## CaYNi8C2 in P6/mmm
DFT-r2SCAN results
volume: 11.9 Å³ per atom

## K2CrCl3F in Immm
r2SCAN+U results
volume: 23.6 Å³ per atom